First-principles data

| formula | space group | case | measured | theory | remark | result |
|---|---|---|---|---|---|---|
| CsWO$_{2}$F$_{3}$ | Ima2, orthorhombic | - | - | r²SCAN | - | net spin moment 0.00 μB per atom |
| Bi$_{2}$OTe$_{2}$ | R$\bar{3}$m, rhombohedral | - | - | r²SCAN+rVV10 | - | mean atomic volume 27.8 A^3/atom |
| LaScBe$_{4}$C$_{4}$ | P4/mmm, tetragonal | - | - | r²SCAN | - | net spin moment 0.00 μB per atom |
| ScCoGeH | P4/nmm, tetragonal | - | - | r²SCAN | - | crystal density 6.09 g/cm^3; energy of cohesion 4.32 eV per atom; electronic DOS g(E$_{F}$) 0.38 per eV per atom |
| In$_{3}$Sn$_{4}$P$_{3}$S$_{4}$ | P1, triclinic | - | - | HSE06 | - | calculated electronic band gap 1.33 eV |
| Li$_{3}$Y$_{2}$Co$_{9}$O$_{18}$ | C2/m, monoclinic | - | - | r²SCAN | - | maximum directional lattice thermal conductivity at 300 K from the Boltzmann transport equation with r2SCAN 33.38 W m-1 K-1; MFP below which phonons contribute 50% of κ$_{lat}$ at 300 K (r²SCAN, BTE) 36.7 nm; average LTC at 300 K excluding isotope scattering, from r2SCAN Boltzmann transport calculations 23.66 W m-1 K-1; four-phonon scattering fraction for heat-carrying modes at 300 K from the Boltzmann transport equation with r2SCAN 8 % |
| TiSnO$_{4}$ | C2/m, monoclinic | - | - | HSE06 | - | calculated minimum direct band gap 4.87 eV |
| Ba(IO$_{3}$)(NO$_{3}$) | Cm, monoclinic | - | - | r²SCAN+rVV10 | - | mean atomic volume 16.4 A^3/atom |
| BiCu2I2 | P-3m1 | - | - | r²SCAN+rVV10 | - | crystal density 6.74 g/cm^3; energy of cohesion 2.86 eV per atom |
| BaSrTi$_{2}$N$_{4}$ | P4mm, tetragonal | temperature: 300 | - | Boltzmann equation in PET-OMAD (on a structure that the potential relaxed and DFT didn't) | - | Λ$_{50}$ at 300 K (phonon BTE, MLIP) 9.5 nm |
| Zr$_{3}$AlC$_{2}$ MAX phase | - | - | - | r²SCAN | - | mean atomic volume 16.0 A^3/atom |
| Ni$_{2}$BeSi$_{2}$ | P$\bar{3}$m1, trigonal | - | - | PBEsol | - | net spin moment 0.00 μB per atom |
| thortveitite (Sc2Si2O7) | C2/m | - | - | r²SCAN | - | high-frequency relative permittivity 3.33 |
| HfRe | Pm$\bar{3}$m, cubic | wavelength: 800, thickness: 10 | - | PBEsol, for the best-conducting or the mean polarisation | - | E$_{pl}$ of the lowest plasmon mode (best-conducting or average polarization) 15.23 eV |
| Ra2Hg2Pb | Immm | - | - | r²SCAN+rVV10 | - | mean atomic volume 36.4 A^3/atom |
| ThHf$_{3}$O$_{8}$ | P1, triclinic | - | - | r²SCAN | - | net spin moment 0.00 μB per atom |
| RaCu$_{6}$Sn$_{2}$ | P4/mmm, tetragonal | - | - | r²SCAN | - | heat of formation -0.06 eV per atom |
| PbF2 | Amm2 | - | - | r²SCAN | - | net spin moment 0.00 μB per atom |
| Pb2SnGeTe4 | R-3m | - | - | r²SCAN+rVV10 | - | heat of formation -0.30 eV per atom |
| lautite (CuAsS) | Pnma | - | CuAsS (lautite, Pna21): density 4.878 g/cm³ (from X-ray cell) | r²SCAN | - | crystal density 4.90 g/cm^3; energy relative to competing phases -13 meV per atom; energy of cohesion 3.48 eV per atom |
| IrCuAl$_{2}$ | Cmme, orthorhombic | - | - | r²SCAN | - | heat of formation -0.72 eV per atom |
| TiNbIn | P6$_{3}$/mmc, hexagonal | - | - | PBEsol | - | ω$_{ln}$ 17.5 meV; λ⟨ω²⟩ 143 meV² |
| LiMoO$_{3}$F | P2$_{1}$/m, monoclinic | - | - | HSE06, of the electrons alone, at long wavelengths | - | birefringence 0.268; index of refraction 1.811 |
| SnSbTe | P3m1, trigonal | wavelength: 300, thickness: 10 | - | PBEsol | only rough, in a semimetal | ω$_{p}$,mid/ω$_{p}$,max (principal values) 1 |
| Ra$_{2}$MoO$_{5}$ | Pna2$_{1}$, orthorhombic | - | - | r²SCAN | - | heat of formation -2.74 eV per atom |
| Li$_{2}$MgIn | Fm$\bar{3}$m, cubic | - | - | r²SCAN | - | net spin moment 0.00 μB per atom |
| TaH2 | Fm-3m | - | - | r²SCAN | - | crystal density 13.25 g/cm^3; energy relative to competing phases 46 meV per atom; energy of cohesion 4.30 eV per atom; electronic DOS g(E$_{F}$) 0.35 per eV per atom |
| perovskite PrGaO$_{3}$ | - | - | - | r²SCAN, of the electrons alone, at long wavelengths | - | index of refraction 2.126; birefringence 0.041 |
| NaBa$_{4}$Nb$_{3}$S$_{12}$ | P1, triclinic | - | - | r²SCAN+rVV10 | - | rigidity modulus 8 GPa; Young's modulus of elasticity 22 GPa |
| rhombohedral CsGeCl$_{3}$ | R3m, rhombohedral | - | - | r²SCAN | - | maximum electromechanical coupling coefficient k_t² 6.6 %; highest longitudinal piezoelectric charge constant 14.6 pC/N; e$_{33}$,max 0.34 C m⁻²; largest transverse piezoelectric stress coefficient e$_{31}$,f of a film clamped in plane 0.08 C m⁻²; highest longitudinal piezoelectric g constant 155.2 mV m/N; (e$_{31}$,f²/ε)_max 0.1 GPa |
| AgSn$_{4}$As$_{4}$P | R$\bar{3}$m, rhombohedral | - | - | r²SCAN | - | photon-energy span of the hyperbolic band 0.00 eV; CIELAB chroma 5; L* colour parameter 85; CIELAB a* 0.00; b* -5; minimum plasma energy over polarizations 4.99 eV |
| Si5B2O13 | P1 | - | - | r²SCAN+rVV10 | - | lowest Γ-point optical vibrational wavenumber 79 1/cm; highest optical phonon frequency for q → 0 including the nonanalytic term 1484 1/cm |